ωB97M-V//ωB97X-D3(BJ) run on gas-phase electron–AsClBr₂ collision process yielding the AsClBr⁺ fragment ion, a neutral Br atom and 2 free electrons (remark: not checked against measurements) finished: thermochemical threshold energy at 0 K = 10.97 eV
r²SCAN+rVV10 run on vacuum-separated Hf₀.₅Zr₀.₅O₂ (110) slab containing 6 cation planes and constructed from the tetragonal structure (space group P42/nmc), indexed on a 3.6 × 3.6 × 5.2 Å cell, Hf and Zr in alternate planes, 1×2 cell, bare, held to its symmetry (remark: not checked against measurements) finished: energy of the crystal that it was cut from relative to the bulk monoclinic (P21/c) phase = 94.9 meV per cation
harmonic transition-state theory on r²SCAN+rVV10//rev-vdW-DF2 run on the reaction H2O* → OH* + H* on Co/Si-terminated CoSi2(110) (remark: the same calculation in rev-vdW-DF2 missed its lab check on barriers) finished: log10 of the forward rate constant in s⁻¹ (200 °C) = 7.2, log10 of the forward rate constant in s⁻¹ (300 °C) = 7.9, log10 of the forward rate constant in s⁻¹ (400 °C) = 8.5, log10 of the backward rate constant in s⁻¹ (300 °C, per site at unit coverages) = 0.4, log10 of the reaction probability per collision from the gas (300 °C) = -1.8
PBE0-D3(BJ)//ωB97X-D3(BJ) run on gas-phase dissociative electron attachment e⁻ + GeH3(NMe2) → GeH2(NMe2) + H⁻ (remark: not checked against measurements) finished: thermochemical threshold energy at 0 K = 2.61 eV
r²SCAN run on N₄Si₃ [P6₃/m], beta-Si₃N₄ structure type, [10-10] compression test, cell otherwise relaxed finished: strain energy (at 12% compressive strain) = 145.9 meV/atom, strain energy (at 13% compressive strain) = 167.8 meV/atom, strain energy (at 14% compressive strain) = 187.6 meV/atom
PBE0-D3(BJ)/SMD//B3LYP-D4 run on the aqueous cleavage of the Si-Si bond of SiH(SiH3)(OH)-SiH3 (a cluster model of silicon) by HF2⁻, 3 further explicit waters, etchant at 1 mol/L, associative path (remark: this method missed its lab check) finished: Gibbs energy of the reactant complex relative to the separated reactants (25 °C) = 17.9 kJ/mol, Gibbs energy of the first transition state relative to the separated reactants (Si-F forms and 2 H transfers, 25 °C) = 57.9 kJ/mol, Gibbs energy of the first intermediate relative to the separated reactants (adduct, 25 °C) = 42.1 kJ/mol, Gibbs energy of the second transition state relative to the separated reactants (Si-Si breaks, 25 °C) = 65.1 kJ/mol, Gibbs energy of the second intermediate relative to the separated reactants (with the bond broken and a new group on the center, 25 °C) = 64.5 kJ/mol, Gibbs energy of the third transition state relative to the separated reactants (2 H transfers, 25 °C) = 63.3 kJ/mol
r²SCAN+rVV10 run on ZrO₂ (polar orthorhombic Pca2₁) doped with Y on 6.25% of the cation sublattice and charge-balanced by vacancies on 1.56% of O sites, +1% biaxially strained (111) film, disorder represented by a single Zr₃₀Y₂O₆₃ SQS, concerted polarization flip, polar and spacer layers exchanging roles (remark: this method missed its lab check; real films switch at far lower fields) finished: intrinsic coercive field from the path's steepest slope (forward) = 6.6 MV/cm, intrinsic coercive field from the path's steepest slope (backward) = 4.8 MV/cm
ωB97M(2)//PBE0-D3(BJ) run on gas-phase reaction SiF3(OiPr) → SiF2(OiPr) + F finished: bond dissociation enthalpy at 298 K = 678.7 kJ/mol